DFT (r2SCAN) predicts that Nb3Co8Al (Pmmm) (remark: doubtful) has a spin polarization ratio near the Fermi energy of -40.94 % and a maximum atom-resolved spin moment of 1.287 μB.
DFT (r2SCAN) gives Mg2TiAu3(110) surface (P4/mmm) (6.7 Å film) (remark: doubtful) a spin polarization ratio near the Fermi energy of 14.29 %.
HSEsol predicts that a substitutional Zn impurity at the Cu site in Ag3CuCo2Sn2 (R-3m) (1 in 4) (remark: doubtful) has a spin polarization ratio near the Fermi energy of -13.49 %, a M_tot per cell of 15.2 μB and a maximum atom-resolved spin moment of 1.966 μB.
DFT (PBEsol) predicts that a substitutional Co impurity at the Ir site in Ca5Ir3O12 (P-62m) (1 in 6) has a spin polarization ratio near the Fermi energy of -4.72 %, a M_tot per cell of 0.861 μB and a maximum atom-resolved spin moment of 2.167 μB.